Simulation summary

Within HSE06 on r²SCAN+rVV10 geometries, tetragonal P42/nmc ZrO2 with Si substituting 6.25% of the cations (on a (001) polar-phase template at 0% epitaxial strain, in its own energetically favored orientation, one Zr30Si2O64 quasirandom configuration) (remark: the same calculation in r2SCAN+rVV10 missed its lab check; the tetragonal cell is distorted, and is tetragonal only on average) is found to have an E_rel (reference: monoclinic film) of 5.3 meV per formula unit.